{"formula": "MnRh₂Ni₆", "sg": "C2/m", "xc": "BLYP", "net magnetic moment [μB/atom]": 0.70}